PBEsol ΔSCF on r2SCAN+rVV10 geometries gives a surface Si atom (bonded to 3 N, and to N of the adsorbate; 0.2 Å below the adsorbate-free surface's top heavy atom; one of 2 alike) beside reacted HfCp(NMe2)3 (split into C11H22HfN3 (on N and Si) and H (on N)) on bare (0001) β-Si3N4 (surface coverage 0.67 nm⁻²) (remark: its lab check passed, but had no case like this; the surface is metastable, as it has a lower form; other products may be lower) a BE(Si 2p3/2) relative to E_vac of the surface prior to adsorption (single-line experimental calibration) of 106.32 eV and a silicon 2p3/2 core-electron binding energy shift (ΔCEBE) from the same level in the substrate of -0.41 eV.
HSE06 predicts that S on N's site next to Zr on Al's site in wurtzite AlN (P63mc) (in its lowest form at each charge) (remark: a charge isn't stable at this strain; not checked against measurements) has a defect level E(0/-1) − Ev, hydrostatic strain with ΔV/V₀ = +1.5% of 5.521 eV and a defect level E(0/-1) − Ev, (001) biaxial strain of +2% of 5.430 eV.